Calculations on an O atom (bonded to 1 In, 1 Ga and 1 Zn; 3.66 Å from the defect) at interstitial H (charge +1; as a hydroxyl; nearest metals Zn at 2.5 Å, In at 2.6 Å, Ga at 3.0 Å, In at 3.0 Å and In at 3.2 Å) in non-crystalline InGaZnO4 with LAK on r2SCAN geometries (remark: such values missed their lab check; a learned potential made the glass; includes a lasting rearrangement of the glass) yield a ¹⁷O quadrupole coupling constant (C_Q) of 3.30 MHz.

With r²SCAN, we obtain for interstitial C next to interstitial H in 4H-SiC (space group P63mc) (in its lowest form at each charge) (remark: not checked against measurements) an ε(0/+) − E_v of 0.89 eV, a pressure derivative of the (+1/0) level position above the valence-band maximum of 6 meV/GPa and a shift per unit pressure of the (+1/0) trap depth measured from the conduction band edge, E_C − E_T of -4 meV/GPa.

Calculations on the dissociation of adsorbed Si2H6 into adsorbed SiH3SiH2 and H on Si-precovered Rh(111) (9.9 Si atoms per nm²) (periodic surface cell of 1.01 square nanometres) with rev-vdW-DF2 (remark: not checked against measurements) yield a ΔE_r (each adsorbed species calculated separately) of -1.10 eV.

Calculations on the etch step (*O)3Si(OH) + HF(g) → (*O)2SiF(OH) + *OH (HF breaking the Si-O back bond, with a neighbouring group of the surface as the proton's relay) on a-SiO2 with 4.1 OH/nm² (four-coordinate silicon site, initial bond distances to oxygen 1.59, 1.61, 1.64 and 1.65 Å, 1.45 nm² cell) with ωB97M-V//r2SCAN+rVV10 (remark: r2SCAN+rVV10 missed its lab check on barriers; one patch of a glass that a learned potential made; one site of one small amorphous model; the surface is metastable, as it has a lower form) yield an intrinsic activation energy (relative to the adsorbed reactant) of 1.02 eV, an apparent activation barrier relative to the separated reactants of 0.32 eV and a reverse barrier of 1.59 eV.

Calculations on a free pair of neutral hafnium and tantalum atoms (lowest state identified, atoms colliding head-on, vs. initial relative kinetic energy) with scalar-relativistic ωB97M-V (remark: not checked against measurements) yield a minimum internuclear distance at a collision energy of 300 eV of 0.970 angstrom, a minimum internuclear distance at a collision energy of 1000 eV of 0.749 angstrom and a minimum internuclear distance at a collision energy of 3000 eV of 0.572 angstrom.

Calculations on a hydrogen–tin defect pair (H(i)–Sn(Hf)) in baddeleyite-type HfO2 (charge 0, spin 1/2, about C1 symmetry, nucleus: H with 1 O at 0.97 Å and 1 Hf at 2.38 Å, part of the defect, 2.67 Å from the atom with the most spin) with HSE06 (remark: this charge is never the stable one) yield an A_iso(¹H) of -3.41 MHz, a ¹H dipolar hyperfine coupling T (A∥ = a_iso + 2T) of 3.67 MHz, a Voronoi atomic spin population ρ of 0.004 electrons and a s contribution to the site's PAW-sphere spin magnetisation of -0.001 electrons.

Calculations on the singly charged C6H16NO3 cation in the aqueous phase (singlet, protonated at alcohol O ×3 and amine N; ligand, in any protonation state: triethanolamine) with B3LYP-D4/C-PCM with no outer waters yield a d(O–H) of the most positively charged hydrogen of 0.969 angstrom and a ZPVE of 615.0 kJ/mol.

With LC-ωPBE-D3(BJ)/SMD//B3LYP-D4, we obtain for the attack of F⁻(aq) that cleaves the Y–O linkage in Y(OH)2(H2O)–OSi(OH)3 (a molecular model of yttrium silicate) (explicit solvation by 3 further H2O, 1 mol dm⁻³ etchant, mechanism in which the metal first coordinates the new ligand) (remark: this method missed its lab check; includes the metal's uptake of water; the metal may hold too few waters; forms with a further bridge, which can be much lower, were left out) a complexation free energy at 25 °C (reactant complex minus separated reactants) of -29.2 kJ/mol, an activation free energy from the separated reactants to the first transition state (Y–F bond formation) at 25 °C of -0.6 kJ/mol, a relative free energy ΔG of IM1 at 25 °C (bond still intact, new ligand other than water at the metal centre, separated reactants taken as zero) of -45.4 kJ/mol, a ΔG(TS2, 2 H transfers) vs. separated reactants at 25 °C of -25.2 kJ/mol, a G_rel of intermediate 2 after coordination of a new non-water ligand to the metal and before bond cleavage (25 °C, reference: separated reactants) of -23.6 kJ/mol and a Gibbs energy ΔG of the post-reactive complex relative to the reactants at infinite separation (25 °C) of -9.3 kJ/mol.

Calculations on an F atom (bonded to Ti of the surface) of reacted WF6 (split into F4W (on Si and Ti), F (on Si and Ti) and F (on Ti)) on bare (001) surface of C54-TiSi2 (surface coverage 0.64 nm⁻²) with r2SCAN on r2SCAN+rVV10 geometries (remark: the thin slab distorts; the surface is metastable, as it has a lower form; other products may be lower) yield a Q_Bader of F (ground state) of -0.66 e, a net Bader charge of the core-ionized fluorine atom, core-hole charge included of 0.00 e and an adsorbate Bader electron gain in the core-hole state (overstates charge transfer) of 0.44.

Calculations on Ge-S bond breaking by OH⁻(aq) in GeS2 modeled as a GeH2(OH)-SGeH3 cluster (3 additional explicit H₂O, etchant at 1 mol L⁻¹, associative reaction path) with ωB97M-V/SMD//B3LYP-D4 (remark: this method missed its lab check; no saddle was found, so a constrained structure stands in for it) yield an electronic energy of TS2 (Ge-S bond cleavage) relative to the separated reactants of -31.0 kJ/mol.

With ωB97X-D3(BJ), we obtain for the gas-phase silylation BCl3 + SiHCl3 → BCl2SiCl3 + HCl an entropy of activation at 298 K and 1 bar (singlet pathway, from separated reactants) of -158.5 J/(mol K) and a ΔZPE‡ (singlet, relative to separated reactants) of -5.8 kJ/mol.

With ωB97M-V//ωB97X-D3(BJ), we obtain for the reactant complex of the gas-phase ligand exchange ScCp3 + AlH3 → ScHCp2 + AlH2Cp (singlet state) (remark: not checked against measurements) a H(298 K) − ΣH(free reactants, 298 K) of -61.4 kJ/mol.